compound & case & method & remark & C 1s binding energy shift relative to C bonded to 3 H and Al in gas-phase trimethylaluminum [eV] \\
\hline
TMS-functionalized α-cristobalite SiO2(101) with 2.4 O-TMS and 2.4 OH per nm² & C atom (bonded to 3 H and Al; one of 3 alike) of intact adsorbed AlMe3, adsorbed at a surface density of 0.61 × 10¹⁴ per cm² & PBEsol ΔSCF on r2SCAN+rVV10 geometries & not checked against measurements; one of several forms of this termination & -1.80 \\